{"compound": "WO(OH)(ads) → WO(ads) + OH(ads) on Si-terminated t-WSi2(112)", "method": "rev-vdW-DF2", "W-O distance in the transition state (breaking bond) [Å]": 2.66, "magnitude of the transition state's imaginary frequency (rigid slab) [cm-1]": 104, "net Bader charge on the adsorbate in the transition state [e]": -0.57, "zero-point correction to the forward barrier [eV]": 0.01}